DFT results

RbCuO2 (space group Cmcm) / r²SCAN / band gap pressure coefficient: 11.1 meV/GPa / calculated band-gap deformation potential dE_g/d ln V: -0.32 eV / calculated derivative of the smallest direct gap with respect to ln V: -0.32 eV / bulk modulus under hydrostatic loading: 29.0 GPa
AlNi6La2Si (space group C2/m) / r²SCAN / per-atom electron population of the occupied Al(3p) states: 2.4 / centroid of the occupied Al 3p PDOS (EF = 0): -2.87 eV / per-atom electron population of the occupied Si(3p) states: 3.1 / centroid of the occupied Si 3p PDOS (EF = 0): -3.68 eV
SrCaGaSn (space group Amm2) / r²SCAN / spectral width of the indefinite-permittivity range: 0.45 eV / mean ε2 over 800–2500 nm (interband only, no Drude term): 9.4
Pb3S2Cl2 (space group C2/m) / r2SCAN shifted to the HSE06 gap + SOC / calculated E_onset − Eg: 0.18 eV / threshold energy for direct absorption of 10 per micrometer: 2.78 eV / direct contribution to the absorption coefficient at 589 nm: 0.86 per μm / ideal solar cell efficiency for a 0.5 μm thick absorber with direct absorption only: 18.8 %
SrGa2Br6 (space group R3) / HSE / calculated direct gap Eg^dir: 4.22 eV / calculated electronic band gap Eg with SOC included: 4.16 eV
Zr4C2As (space group Cmcm) / r²SCAN / elastic shear modulus: 105 GPa / Young modulus: 260 GPa / lateral contraction ratio ν: 0.25 / mass per unit volume: 6.76 g/cm³ / bulk modulus under hydrostatic loading: 171 GPa / AU: 0.31
Ca7Pd2Ag2 (space group Imm2) / r²SCAN / bulk modulus: 35 GPa
Pd5CuZn6 (space group Cmmm) / r²SCAN / elastic shear modulus: 53.9 GPa / Young modulus: 145 GPa / lateral contraction ratio ν: 0.34 / mass per unit volume: 9.95 g/cm³ / bulk modulus under hydrostatic loading: 154 GPa / AU: 1.4
Ni5Co3 (space group P2/m) / r²SCAN / minimum Co–Co interatomic distance: 2.44 Å / minimum Ni–Ni interatomic distance: 2.44 Å
Sn2TeSe2 (space group Immm) / r2SCAN+rVV10 / density of states at the Fermi level: 0.35 per eV per atom
Zr2MnNa5F15 (space group Cmcm) / r2SCAN+U / band gap pressure coefficient: -21.8 meV/GPa / calculated band-gap deformation potential dE_g/d ln V: 1.12 eV / calculated derivative of the smallest direct gap with respect to ln V: 1.13 eV / normalized volume derivative of the magnetic moment, (V/M)(dM/dV): 0.01 / bulk modulus under hydrostatic loading: 51.4 GPa
Y2GaSbO7 (space group Imma) / r²SCAN / non-SOC r2SCAN band gap: 3.39 eV
AgYbGe (space group P-62m) / r²SCAN / average Yb Bader charge: 1.45 e / average Ag Bader charge: -0.43 e / average Ge Bader charge: -1.02 e
Sn3Ca5 (space group P6_3/mcm) / r²SCAN / avg. Bader vol. (Ca): 17.0 Å^3 / avg. Bader vol. (Sn): 57.8 Å^3
Cu3LiO2 (space group Ibam) / r²SCAN / c-axis hole effective mass: 0.53 mₑ / hole effective mass along [100]: 1.7 mₑ / b-axis hole mass mh,b: 5.7 mₑ
BaAg4Cu3F12 (space group Im-3) / r²SCAN / local magnetic moment on Ag: 0.03 Bohr magnetons / local magnetic moment on Cu: 0.72 Bohr magnetons / local magnetic moment on F: 0.06 Bohr magnetons